Task: estimate the r2SCAN+rVV10, calibrated result for Sn(SO4)Cl2 (P4/n).
Answer: δIS(¹¹⁹Sn) 0.42 mm/s

Q: What does r2SCAN+rVV10, calibrated give for Cs2SnH2F4 (C2/m)?
A: The δIS(¹¹⁹Sn) is 0.80 mm/s.

Task: estimate the r2SCAN+rVV10, calibrated result for LiBeSnF5 (C2/m).
Answer: δIS(¹¹⁹Sn) 1.82 mm/s

Task: estimate the r2SCAN+rVV10, calibrated result for Sn3IrBO3 (R3).
Answer: δIS(¹¹⁹Sn) 2.28 mm/s

Task: estimate the r2SCAN, calibrated result for Sn3IrPO4 (R3) (element: Sn).
Answer: δIS(¹¹⁹Sn) 2.58 mm/s

Q: What does r2SCAN+rVV10, calibrated give for Gd2SnO2I4 (I4/mmm)?
A: The δIS(¹¹⁹Sn) is 4.01 mm/s.